First-principles data

We ran r²SCAN on AgCrTeO6 (Cc) and found that its F$_{vib}$ including zero-point energy at 50 K is 70 meV per atom, its F$_{vib}$ including zero-point energy at 100 K is 69 meV per atom, its F$_{vib}$ including zero-point energy at 200 K is 60 meV per atom, its F$_{vib}$ including zero-point energy at 298 K is 44 meV per atom, its F$_{vib}$ including zero-point energy at 600 K is -39 meV per atom and its F$_{vib}$ including zero-point energy at 1000 K is -203 meV per atom.

We ran r2SCAN+rVV10 on tetragonal In$_{5}$CuTe$_{8}$ (P$\bar{4}$2m, tetragonal) and found that its F$_{vib}$ including zero-point energy at 50 K is 18 meV per atom, its F$_{vib}$ including zero-point energy at 100 K is 10 meV per atom, its F$_{vib}$ including zero-point energy at 200 K is -20 meV per atom, its F$_{vib}$ including zero-point energy at 298 K is -62 meV per atom, its F$_{vib}$ including zero-point energy at 600 K is -235 meV per atom and its F$_{vib}$ including zero-point energy at 1000 K is -525 meV per atom.

We ran r²SCAN on Hf6Ni16Si7 (Fm-3m) and found that its F$_{vib}$ including zero-point energy at 50 K is 41 meV per atom, its F$_{vib}$ including zero-point energy at 100 K is 39 meV per atom, its F$_{vib}$ including zero-point energy at 200 K is 26 meV per atom, its F$_{vib}$ including zero-point energy at 298 K is 3 meV per atom, its F$_{vib}$ including zero-point energy at 600 K is -110 meV per atom and its F$_{vib}$ including zero-point energy at 1000 K is -317 meV per atom.

We ran r²SCAN on perovskite CuRbF$_{3}$ (I4/mcm, tetragonal) and found that its F$_{vib}$ including zero-point energy at 50 K is 40 meV per atom, its F$_{vib}$ including zero-point energy at 100 K is 37 meV per atom, its F$_{vib}$ including zero-point energy at 200 K is 21 meV per atom, its F$_{vib}$ including zero-point energy at 298 K is -5 meV per atom, its F$_{vib}$ including zero-point energy at 600 K is -126 meV per atom and its F$_{vib}$ including zero-point energy at 1000 K is -345 meV per atom.

We ran r2SCAN+U on monoclinic NiCuO$_{2}$ (C2/m, monoclinic) and found that its F$_{vib}$ including zero-point energy at 50 K is 60 meV per atom, its F$_{vib}$ including zero-point energy at 100 K is 59 meV per atom, its F$_{vib}$ including zero-point energy at 200 K is 50 meV per atom, its F$_{vib}$ including zero-point energy at 298 K is 34 meV per atom, its F$_{vib}$ including zero-point energy at 600 K is -54 meV per atom and its F$_{vib}$ including zero-point energy at 1000 K is -227 meV per atom.

When PbSe (Cm) is calculated with r2SCAN+rVV10, the F$_{vib}$ including zero-point energy at 50 K is 14 meV per atom, the F$_{vib}$ including zero-point energy at 100 K is 5 meV per atom, the F$_{vib}$ including zero-point energy at 200 K is -30 meV per atom, the F$_{vib}$ including zero-point energy at 298 K is -76 meV per atom, the F$_{vib}$ including zero-point energy at 600 K is -263 meV per atom and the F$_{vib}$ including zero-point energy at 1000 K is -571 meV per atom.

We ran r²SCAN on tetragonal Mn$_{2}$SrP$_{2}$ (I4/mmm, tetragonal) and found that its F$_{vib}$ including zero-point energy at 50 K is 35 meV per atom, its F$_{vib}$ including zero-point energy at 100 K is 32 meV per atom, its F$_{vib}$ including zero-point energy at 200 K is 15 meV per atom, its F$_{vib}$ including zero-point energy at 298 K is -12 meV per atom, its F$_{vib}$ including zero-point energy at 600 K is -139 meV per atom and its F$_{vib}$ including zero-point energy at 1000 K is -365 meV per atom.

We ran r²SCAN on dolomite-type BaSnB$_{2}$O$_{6}$ and found that its F$_{vib}$ including zero-point energy at 50 K is 94 meV per atom, its F$_{vib}$ including zero-point energy at 100 K is 92 meV per atom, its F$_{vib}$ including zero-point energy at 200 K is 83 meV per atom, its F$_{vib}$ including zero-point energy at 298 K is 67 meV per atom, its F$_{vib}$ including zero-point energy at 600 K is -11 meV per atom and its F$_{vib}$ including zero-point energy at 1000 K is -166 meV per atom.

We ran r²SCAN on tetragonal FePrGe$_{3}$ (I4mm, tetragonal) and found that its F$_{vib}$ including zero-point energy at 50 K is 28 meV per atom, its F$_{vib}$ including zero-point energy at 100 K is 24 meV per atom, its F$_{vib}$ including zero-point energy at 200 K is 3 meV per atom, its F$_{vib}$ including zero-point energy at 298 K is -29 meV per atom, its F$_{vib}$ including zero-point energy at 600 K is -169 meV per atom and its F$_{vib}$ including zero-point energy at 1000 K is -415 meV per atom.

We ran r²SCAN on orthorhombic InScZnS$_{4}$ (Imma, orthorhombic) and found that its F$_{vib}$ including zero-point energy at 50 K is 38 meV per atom, its F$_{vib}$ including zero-point energy at 100 K is 35 meV per atom, its F$_{vib}$ including zero-point energy at 200 K is 19 meV per atom, its F$_{vib}$ including zero-point energy at 298 K is -7 meV per atom, its F$_{vib}$ including zero-point energy at 600 K is -128 meV per atom and its F$_{vib}$ including zero-point energy at 1000 K is -347 meV per atom.

We ran r²SCAN on tetragonal MnCu$_{2}$AgS$_{4}$ (I$\bar{4}$2m, tetragonal) and found that its F$_{vib}$ including zero-point energy at 50 K is 34 meV per atom, its F$_{vib}$ including zero-point energy at 100 K is 29 meV per atom, its F$_{vib}$ including zero-point energy at 200 K is 9 meV per atom, its F$_{vib}$ including zero-point energy at 298 K is -22 meV per atom, its F$_{vib}$ including zero-point energy at 600 K is -158 meV per atom and its F$_{vib}$ including zero-point energy at 1000 K is -397 meV per atom.

We ran r²SCAN on orthorhombic SmOF (Pnma, orthorhombic) and found that its F$_{vib}$ including zero-point energy at 50 K is 51 meV per atom, its F$_{vib}$ including zero-point energy at 100 K is 48 meV per atom, its F$_{vib}$ including zero-point energy at 200 K is 36 meV per atom, its F$_{vib}$ including zero-point energy at 298 K is 14 meV per atom, its F$_{vib}$ including zero-point energy at 600 K is -90 meV per atom and its F$_{vib}$ including zero-point energy at 1000 K is -287 meV per atom.

We ran r2SCAN+U on rhombohedral VFeF$_{6}$ (R$\bar{3}$, rhombohedral) and found that its F$_{vib}$ including zero-point energy at 50 K is 55 meV per atom, its F$_{vib}$ including zero-point energy at 100 K is 53 meV per atom, its F$_{vib}$ including zero-point energy at 200 K is 43 meV per atom, its F$_{vib}$ including zero-point energy at 298 K is 24 meV per atom, its F$_{vib}$ including zero-point energy at 600 K is -71 meV per atom and its F$_{vib}$ including zero-point energy at 1000 K is -255 meV per atom.

When orthorhombic CuLaBaS$_{3}$ (Pnma, orthorhombic) is calculated with r2SCAN+rVV10, the F$_{vib}$ including zero-point energy at 50 K is 30 meV per atom, the F$_{vib}$ including zero-point energy at 100 K is 26 meV per atom, the F$_{vib}$ including zero-point energy at 200 K is 5 meV per atom, the F$_{vib}$ including zero-point energy at 298 K is -26 meV per atom, the F$_{vib}$ including zero-point energy at 600 K is -164 meV per atom and the F$_{vib}$ including zero-point energy at 1000 K is -407 meV per atom.

We ran r²SCAN on beta-MoB$_{2}$ and found that its F$_{vib}$ including zero-point energy at 50 K is 92 meV per atom, its F$_{vib}$ including zero-point energy at 100 K is 91 meV per atom, its F$_{vib}$ including zero-point energy at 200 K is 87 meV per atom, its F$_{vib}$ including zero-point energy at 298 K is 77 meV per atom, its F$_{vib}$ including zero-point energy at 600 K is 17 meV per atom and its F$_{vib}$ including zero-point energy at 1000 K is -115 meV per atom.

When triclinic SrGa$_{2}$P$_{4}$O$_{14}$ (P$\bar{1}$, triclinic) is calculated with r²SCAN, the F$_{vib}$ including zero-point energy at 50 K is 95 meV per atom, the F$_{vib}$ including zero-point energy at 100 K is 93 meV per atom, the F$_{vib}$ including zero-point energy at 200 K is 86 meV per atom, the F$_{vib}$ including zero-point energy at 298 K is 73 meV per atom, the F$_{vib}$ including zero-point energy at 600 K is 2 meV per atom and the F$_{vib}$ including zero-point energy at 1000 K is -143 meV per atom.